When an In atom (with a share of the trapped electrons; neighbours O at 2.09, 2.12, 2.19 and 2.22 Å; nearest metal In at 2.87 Å; 4.29 Å from the defect) at interstitial H (charge -1; as a hydroxyl; nearest metals Zn at 2.5 Å, In at 2.8 Å, In at 3.0 Å, In at 3.1 Å and Zn at 3.2 Å) in a-InGaZnO (In:Ga:Zn = 2:1:2) is calculated with r2SCAN ΔSCF (remark: not checked against measurements; a learned potential made the glass; metals trap two of the electrons, and in HSE06 such forms are almost never as stable as charge +1; without the cell's charged background, about 0.2 eV higher per unit of positive charge), the core-level In 3d binding-energy shift (relative to its element's mean in the defect-free film) is -0.46 eV.
We ran PBEsol on r2SCAN+rVV10 geometries on F-for-O substitution at the (100) 180° domain wall of tetragonal BaTiO3 (film lattice parameters a and b pinned to SrTiO3, defect charge +1, on site (0.5, 0.5, 0) of the non-polar prototype cell, one defect in every 65 Å² of wall plane) (remark: not checked against measurements; the defect partly reverses its neighbours; uncorrected for its images' field, which can attract the wall) and found that its binding energy to the wall (positive if they attract) is 0.032 eV and its size of its energy difference between the two domains is 0.000 eV.
We ran r2SCAN+rVV10//rev-vdW-DF2 on the surface step Al(N(CH3)2)* + H* → Al* + HN(CH3)2* on the Al-terminated NiAl(100) surface (remark: this method puts whole depositions too far uphill) and found that its reaction energy (each species adsorbed separately) is 0.19 eV.
When an ordered alloy with Se on 1 of 16 Ge sites in Ge (Fd-3m) (neutral Ge15Se cell of symmetry F-43m, in shear on (111) along [11-2], other stresses relaxed) is calculated with r2SCAN, the strain energy (at 1.4% shear strain) is 0.3 meV/atom, the strain energy (at 3.5% shear strain) is 2.2 meV/atom, the strain energy (at 7% shear strain) is 7.7 meV/atom, the strain energy (at 10.5% shear strain) is 16.0 meV/atom, the strain energy (at 14% shear strain) is 26.9 meV/atom and the strain energy (at 17.5% shear strain) is 40.4 meV/atom.